formula & symmetry & case & method & result \\
\hline
orthorhombic HgBe$_{3}$STe$_{3}$ & Amm2 & - & GGA-PBEsol & density ρ 5.875 g/cm^3; average distance from each atom to its closest neighbor 2.313 angstrom; unit cell dimension a 4.002 angstrom; unit-cell parameter b 7.976 angstrom; cell length c 11.38 angstrom; mean first-shell distance at the Be site 2.317 angstrom \\
Sr2CaAu3Si6 & C2/m & - & GGA-PBEsol & E$_{form}$ -0.4 eV/atom \\
tetragonal Cs$_{2}$TeCl$_{4}$Br$_{2}$ & I4/mmm & - & HSE06 & wavenumber of the lowest-lying optical phonon at the Brillouin zone centre (negative if imaginary) 23.13 cm-1 \\
monoclinic ordered ZnS$_{0.25}$Te$_{0.75}$ & C2/m & - & PET-OMat-S (machine-learned potential) & incompressibility 42 GPa \\
SnPtS2Se2 & C2/m & +1.6% uniaxial strain along [001] & HSE06+D3(BJ) & average volume per atom 22 A^3/atom \\
rhombohedral Zn$_{3}$InAlS$_{6}$ & R3 & - & PBEsol+D3(BJ) & calculated electronic band gap 1.9 eV \\
trigonal Ga$_{2}$AlAs$_{3}$ & P3m1 & (0001) plane strained biaxially by +3.6% & DD-PBE0 & calculated lowest direct bandgap 0.590 eV \\
trigonal ordered Cd$_{0.25}$Zn$_{0.75}$S$_{0.5}$Se$_{0.5}$ & P3m1 & - & r²SCAN & reciprocal of the direction-averaged inverse hole effective mass 0.363 mₑ \\